a vacuum-separated ZrO₂ (101) slab containing 6 cation planes and constructed from the non-centrosymmetric orthorhombic structure (space group Pca2_1) ([001] polar axis, 1×2 in-plane supercell, 1 extra O²⁻ on the positive surface and 1 missing from the negative surface per 74 Å²) was studied in r2SCAN+rVV10 (remark: not checked against measurements), where its surface stress f along the 5.06 Å cell axis (f > 0 for tension) equals -1.69 N/m and its magnitude of the surface stress fxy (x along the 5.06 Å cell edge) equals 0.19 N/m.